harmonic transition-state theory on optB88-vdW//rev-vdW-DF2 predicts that the dissociation of adsorbed CH2C(CH)O into adsorbed CH2C(C)O and H on Ru(0001) (remark: the same calculation in rev-vdW-DF2 missed its lab check on barriers) has a lg(k_fwd/s⁻¹) at 200 °C of 9.7, a lg(k_fwd/s⁻¹) at 300 °C of 10.3, a lg(k_fwd/s⁻¹) at 400 °C of 10.8 and a lg(k_rev/s⁻¹) at 300 °C, site-normalised, unit coverages of 7.6. harmonic transition-state theory on r²SCAN+rVV10//rev-vdW-DF2 predicts that the reaction CoCp(CO)2* + H* → Co(CO)2* + CpH* on Co/Si-terminated CoSi(100) (remark: the same calculation in rev-vdW-DF2 missed its lab check on barriers; the energy of spin polarization is rev-vdW-DF2's; only an estimate, as no saddle converged; the slab's lower magnetic state isn't used) has a log10 k_fwd (s⁻¹ per site, unit coverages) at 200 °C of 1.0, a log10 k_fwd (s⁻¹ per site, unit coverages) at 300 °C of 3.4, a log10 k_fwd (s⁻¹ per site, unit coverages) at 400 °C of 5.1 and a lg(k_rev/s⁻¹) at 300 °C, site-normalised, unit coverages of 0.3. harmonic transition-state theory on r²SCAN+rVV10//rev-vdW-DF2 predicts that the reaction Al(CH3CH(CH2)CH3)3Cl* → Al(CH3CH(CH2)CH3)2Cl* + CH3CH(CH2)CH3* on Al-terminated Al3Ta(110) (remark: the same calculation in rev-vdW-DF2 missed its lab check on barriers; an earlier saddle may be higher; only an estimate, as no saddle converged; further bonds break past the saddle) has a lg(k_fwd/s⁻¹) at 200 °C of 7.1, a lg(k_fwd/s⁻¹) at 300 °C of 8.1 and a lg(k_fwd/s⁻¹) at 400 °C of 8.9. harmonic transition-state theory on r²SCAN+rVV10//rev-vdW-DF2 gives decomposition of adsorbed CCHCHCCHC to adsorbed CCHCHC and adsorbed CHC on Rh(111) with 4.0 preadsorbed N atoms per nm² (1.01 nm² surface supercell) (remark: the same calculation in rev-vdW-DF2 missed its lab check on clean surfaces' barriers; the layer rearranges into a higher form than its reference, and a lower one may exist; the slab's lower magnetic state isn't used) a lg(k_fwd/s⁻¹) at 200 °C of -3.9, a lg(k_fwd/s⁻¹) at 300 °C of -0.8 and a lg(k_fwd/s⁻¹) at 400 °C of 1.4. harmonic transition-state theory on RPBE//rev-vdW-DF2 predicts that the reaction of adsorbed Al(CH3) with adsorbed H to form adsorbed Al and adsorbed CH4 on Ni(111) has a log10 k_fwd (s⁻¹ per site, unit coverages) at 200 °C of -8.3, a log10 k_fwd (s⁻¹ per site, unit coverages) at 300 °C of -4.6, a log10 k_fwd (s⁻¹ per site, unit coverages) at 400 °C of -2.0 and a lg(k_rev/s⁻¹) at 300 °C, site-normalised, unit coverages of 0.2. harmonic transition-state theory on r²SCAN+rVV10//rev-vdW-DF2 predicts that the elementary step SiH2N(CH3)2* → N(CH3)2* + SiH2* on Ni-terminated δ-phase Ni2Si(100) (b < a < c setting) (remark: the same calculation in rev-vdW-DF2 missed its lab check on barriers) has a lg(k_fwd/s⁻¹) at 200 °C of -1.6, a lg(k_fwd/s⁻¹) at 300 °C of 0.9, a lg(k_fwd/s⁻¹) at 400 °C of 2.6 and a lg(k_rev/s⁻¹) at 300 °C, site-normalised, unit coverages of 6.7. harmonic transition-state theory on rev-vdW-DF2 predicts that CH2_ad → CH_ad + H_ad on Al-terminated γ-TiAl (110) (remark: this method missed its lab check on barriers) has a lg(k_fwd/s⁻¹) at 200 °C of 9.4, a lg(k_fwd/s⁻¹) at 300 °C of 10.1, a lg(k_fwd/s⁻¹) at 400 °C of 10.5 and a lg(k_rev/s⁻¹) at 300 °C, site-normalised, unit coverages of 5.9. harmonic transition-state theory on rev-vdW-DF2 gives the elementary step CH3CH2CHC* + * → CH3CHCHC* + H* on NbSi2(10-12) with Si termination (remark: this method missed its lab check on barriers) a lg(k_fwd/s⁻¹) at 200 °C of 3.4, a lg(k_fwd/s⁻¹) at 300 °C of 5.0, a lg(k_fwd/s⁻¹) at 400 °C of 6.2 and a lg(k_rev/s⁻¹) at 300 °C, site-normalised, unit coverages of 3.1.